According to WC, the (10-10) surface of V4Cr2Mn3 (space group P-3m1) (13.9 Å film) has a vacuum work function of 3.77 eV.
According to HISS, a thin (100)-oriented layer of CuKO2 (around 9 Å in thickness) has an ionization potential (IP) of 5.67 eV.
According to PET-OMAD-S (machine-learned potential), a neutral Mo vacancy defect (site 4 of 6) in Mo14TaZr (space group Cmmm) (supercell size: 32 atoms, reference: pure elements) has a formation energy of 3.04 eV.
According to MACE-MPA-0 (machine-learned potential), Y5SiTe5 (space group C2/m) has a G_VRH of 31.88 GPa, an isotropic Young's modulus in the Voigt–Reuss–Hill (VRH) scheme of 78.11 GPa, a maximum zone-centre phonon frequency ω_max of the modelled cell of 270.5 1/cm, a Voigt-Reuss-Hill Poisson ratio ν_VRH of 0.225, a longitudinal wave velocity of the polycrystalline aggregate of 4.099 km/s and a shear sound speed (polycrystalline) of 2.441 km/s.
At the BEEF-vdW level, a neutral V-on-W antisite (site 3 of 3) in V2W3CN4 (space group P3m1) (40-atom cell) (remark: doubtful: the average over energy may be far from the value at the Fermi level itself, and can even change the other way) shows a N(E) within ~0.4 eV of EF of 0.395 states/eV per atom.
At the hybrid DFT (HSE06) level, Ti3Hf2C2N3 (space group R-3m) shows a N(E) within ~0.4 eV of EF of 0.253 states/eV per atom.
According to MACE-MPA-0 (machine-learned potential), Ba2NbO4 (space group I4/mmm) (remark: without LO-TO splitting) has a highest phonon wavenumber at q = 0 (without LO–TO splitting) of 472 1/cm.
At the DFT (PBEsol) level, Al incorporated on the Au sublattice in Au4Ti (space group I4/m) (dopant: Al, 25%) (remark: doubtful: the average over energy may be far from the value at the Fermi level itself, and can even change the other way) shows a N(E) within ~0.4 eV of EF of 0.625 states/eV per atom.
According to MS0, Sn incorporated on the Ga sublattice in AsBaGaRh2 (space group I4mm) (1-in-5 replacement) has a N(E) within ~0.4 eV of EF of 0.321 states/eV per atom.
According to r2SCAN+SOC, Cs incorporated on the Ba sublattice in BaCa2Mg (space group C2/m) (1-in-8 replacement) has a N(E) within ~0.4 eV of EF of 1.060 states/eV per atom.
At the MS-PBEl level, the (101) facet of Ba3Mg2 (space group P4/mmm) (slab thickness = 8.4 Å) (remark: doubtful: it includes the strain energy of another functional's geometry) shows a surface energy γ of 0.43 J/m^2.
At the hybrid DFT (HSE06) level, Be incorporated on the N sublattice in N2Si (space group Pa-3) (1-in-32 replacement) shows a computed widest gap in the density of states around EF of 2.570 eV, a computed gap between the highest occupied and lowest unoccupied levels of 0.660 eV, a net spin magnetization integrated over the cell of 1 μB and a maximum spin magnetic moment on a single atom of 0.243 μB.
According to PET-OMat-S (machine-learned potential), CoCu3Ni (space group Cm) has a cell volume per atom of 11.3 Å^3/atom.
At the DFT (r2SCAN) level, RuIrO4 (space group I41md) shows a cell length a of 6.338 Å, a unit cell dimension c of 6.273 Å, a volumetric mass density of 9.418 g/cm³, an average nearest-neighbor distance of 1.947 Å and a shortest interatomic distance d_min of 1.943 Å.
At the r2SCAN+rVV10 level, Al incorporated on the Li sublattice in Li2O (space group Fm-3m) (1-in-32 replacement) shows a substitution energy of 5.64 eV.
According to DFT (r2SCAN), O substituting for Br in hexagonal LaBr3 (space group P63/m) (16.7% O) has a computed widest gap in the density of states around EF of 2.650 eV and a computed gap between the highest occupied and lowest unoccupied levels of 0.548 eV. Experiment gives undoped LaBr3 (P63/m) a band gap of 5.3 eV.
At the HISS level, a 2D slab of AsS2 (space group C2) (layer number N = 1) shows a conduction-band effective mass of 0.80 m_0.
At the hybrid DFT (HSE06) level, IO6RhSr (space group P312) shows a computed Eg of 3.62 eV.
According to optB86b-vdW, CsN4RbV2 (space group F-43m) has a cell volume per atom of 17.9 Å^3/atom.
At the optB86b-vdW level, a thin (001)-oriented layer of SnTaTi (around 7 Å in thickness) shows a vacuum work function of 4.26 eV.
According to SevenNet-0 (machine-learned potential), Nb2WMo (space group F-43m) has a formation energy per atom of -0.18 eV atom⁻¹.
At the DFT (r2SCAN) level, a neutral Zn antisite on the Al site (13-fold site) in Al6RhZn2 (space group P31m) (27-atom simulation cell) shows an average displacement of first-nearest-neighbor atoms away from the defect site of -0.007 Å and a largest host-atom relaxation distance of 0.213 Å.
At the SOGGA11 level, BiCoSbY6 (space group P-6) shows a N(E) within ~0.4 eV of EF of 1.196 states/eV per atom and an energy of mixing ΔE_mix (reference states: Y6CoBi2 and Y6CoSb2, both in space group P-62m) of -0.226 meV/atom.
According to r2SCAN+D3(BJ)-ATM, a neutral O vacancy defect (site 8 of 8) in Ga2GeMg3O8 (space group Cm) (supercell size: 28 atoms, reference: pure elements) has a formation energy of 6.37 eV.